Simulation summary

crystal  space group  case  theory  remark  result
AlB2-type HfB₂  -  substitutional Br impurity at the B site, 1 in 16  r2SCAN  doubtful: the cell, or its vacuum, may be too small for this result  doped-site bond distance d_avg, averaged over the 3 nearest neighbours 2.655 angstrom; per-atom volume change ΔV/V0 9.704 %
In7Te10  R32  Mg substituting for Te (site 5 of 5), 1 in 20  r2SCAN  doubtful: a label or description may not fit the structure that was computed  doped-site bond distance d_avg, averaged over the 3 nearest neighbours 2.864 angstrom; per-atom volume change ΔV/V0 -3.474 %
LiNbO3-type ZnTiO₃  -  substitutional vanadium impurity at the Ti site, 1 in 8  r2SCAN  doubtful: the run may have ended in a false, metastable or unconverged electronic or spin state  doped-site bond distance d_avg, averaged over the 3 nearest neighbours 1.842 angstrom
triclinic scandium gold oxide (ScAu₃O₆)  P1̄  substitutional P impurity at the O site (site 2 of 3), 16.7% P  r2SCAN  -  doped-site bond distance d_avg, averaged over the 3 nearest neighbours 1.780 angstrom; per-atom volume change ΔV/V0 13.53 %